r2SCAN+U and HSE06 run on CaFe3O5 (space group Cmcm, no. 63) finished: ω_LO,max = 710 cm^-1
DFT (r2SCAN) run on alpha-lanthanum metaborate finished: ω_LO,max = 1551 cm^-1